Calculated properties

## In$_{3}$AsSb$_{2}$ (Imm2)
PBE results
volume: 34.4 Å³/atom

## Ge$_{3}$Si$_{3}$N$_{8}$ (P$\bar{6}$), ε$_{biax}$ = +2% in the (0001) plane
PBEsol results
volume: 11.9 Å³/atom

## Mg5Co9P7 (P-6), -1% uniaxial strain along [0001]
PBEsol results
volume: 12.1 Å³/atom

## TaW$_{2}$Mo (C2/m), C2/m atomic arrangement with 67% mixed pairs
EAM (force field) results
volume: 16.3 Å³/atom